DFT results

Al1 Cu2 O4 Sc1 [P-3m1, #164]; r2SCAN (remark: doubtful); harmonic average of the effective mass of holes over crystal directions: 2.095 mₑ